Calculations on In<sub>3</sub>Te<sub>4</sub> in R-3m, No. 166 (+3% strain applied along the [0001] axis) with HSE06+D3(BJ) yield a volume of 30 Å³/atom.
Calculations on MgIrRhAl in F-43m, No. 216 with WC yield a density of states within about 0.2 eV of the Fermi energy of 0.263 states/eV per atom and a mean carrier speed at the Fermi energy of 9.431 10⁵ m/s.
With rSCAN, we obtain for C<sub>2</sub>N<sub>2</sub>Te<sub>3</sub> in Pnma, No. 62 a theoretical band-gap energy of 1.7 eV.
Calculations on Cd<sub>5</sub>S<sub>3</sub>Te<sub>2</sub> in Imm2, No. 44 with r2SCAN yield an effective mass of electrons of 0.11 m_0.
With PBEsol, we obtain for LaAg<sub>2</sub>SbO<sub>2</sub>Se<sub>2</sub> in P4mm, No. 99 (remark: doubtful: the gap is so narrow that the bands may be crossed or inverted) a theoretical minimum direct band gap of 0.365 eV.
With WC, we obtain for MnPd<sub>2</sub>PtNi<sub>4</sub> in P4/mmm, No. 123 a density of states within about 0.2 eV of the Fermi energy of 1.423 states/eV per atom, a spin polarisation near the Fermi level of -43.86 % and a largest atomic spin magnetic moment of 3.586 μ_B.
With PBEsol+DMFT, we obtain for V<sub>2</sub>WMo<sub>2</sub> in R-3m, No. 166 a theoretical band-gap energy of 0.0 eV.
With PBEsol, we obtain for Fe<sub>2</sub>CoNi in P4/mmm, No. 123 a longitudinal sound speed in the polycrystalline material of 5.593 km/s, an aggregate shear-wave velocity V<sub>S</sub> of 2.858 km/s and an elastic-constant Debye temperature T<sub>D</sub> of 431.5 K.